| formula | space group | functional | remark | result |
|---|---|---|---|---|
| CdSiF6 | R-3 | DFT-LDA | - | harmonic mean of the directional hole effective masses 2.609 m_0 |
| TeAsCl | P63mc | DFT-LDA | - | harmonic mean of the directional hole effective masses 0.804 m_0 |
| ordered Y2In0.5Ga0.5N3 | P2/m | DFT (PBEsol) | - | harmonic mean of the directional hole effective masses 0.600 m_0; polycrystalline shear modulus in the Voigt-Reuss-Hill approximation 76.67 GPa; polycrystalline Young's modulus (Hill) 200.6 GPa; VRH Poisson's ratio 0.308; longitudinal acoustic velocity (polycrystalline average) 6.495 km/s |
| ZnSeSC2O6F6 | R3 | r2SCAN+D3(BJ) | doubtful | harmonic mean of the directional hole effective masses 2.651 m_0 |
| PbCd3S4 | I-42m | LAK | - | harmonic mean of the directional hole effective masses 1.119 m_0 |
| Ga4B3P7 | R3m | DFT-LDA | - | harmonic mean of the directional hole effective masses 0.245 m_0 |
| RbNaTeBr6 | P312 | PBEsol+D4 | doubtful | harmonic mean of the directional hole effective masses 7.141 m_0 |
| ordered Na0.5Li0.5CdI3 | Cm | r2SCAN meta-GGA | doubtful | harmonic mean of the directional hole effective masses 0.782 m_0 |
| BeHgGeTe4 | I-4 | r2SCAN meta-GGA | - | harmonic mean of the directional hole effective masses 0.179 m_0 |
| MgTlO6I | P312 | HLE17 | doubtful | harmonic mean of the directional hole effective masses 4.659 m_0 |
| Li3AuCl4 | R3m | DFT-LDA | - | harmonic mean of the directional hole effective masses 2.977 m_0 |
| Na2TaNb5O16 | P1 | r2SCAN meta-GGA | doubtful | harmonic mean of the directional hole effective masses 2.248 m_0 |
| BeMg4S3Te2 | R3m | r2SCAN+D3(BJ) | - | harmonic mean of the directional hole effective masses 0.516 m_0 |
| ZnSnTeO6 | P312 | SCAN+rVV10 | doubtful | harmonic mean of the directional hole effective masses 3.753 m_0 |
| Cd4S2SeTe | P-4m2 | mTASK | doubtful | harmonic mean of the directional hole effective masses 0.414 m_0 |
| NaAlSe2 | I-42d | DFT (PBEsol) | - | harmonic mean of the directional hole effective masses 0.551 m_0; elastic constant C11 66.60 GPa; elastic constant C12 24.78 GPa; elastic constant C13 26.42 GPa; elastic constant C33 24.11 GPa |
| MgBeSn2As4 | I-4 | rSCAN | - | harmonic mean of the directional hole effective masses 0.172 m_0 |
| ZrSn2Se6 | P-3m1 | DFT-LDA | doubtful: the gap is so narrow that the bands may be inverted | harmonic mean of the directional hole effective masses 0.262 m_0 |
| Cs3Sc2AlSb3H3 | R3 | HISS+SOC | doubtful | harmonic mean of the directional hole effective masses 1.609 m_0 |
| Cs2SnCd2Te4 | C2/m | r2SCAN meta-GGA | - | harmonic mean of the directional hole effective masses 0.843 m_0 |
| ordered Mg0.8Zn0.2Te | I-4m2 | r2SCAN meta-GGA | - | harmonic mean of the directional hole effective masses 0.450 m_0 |
| InHfF5 | Imm2 | r2SCAN+SOC | doubtful | harmonic mean of the directional hole effective masses 1.440 m_0 |
| MgBe7S5Se3 | P3m1 | r2SCAN+SOC | - | harmonic mean of the directional hole effective masses 0.558 m_0 |
| Mg3Cd3S4Se2 | P4mm | BEEF-vdW | - | harmonic mean of the directional hole effective masses 0.651 m_0 |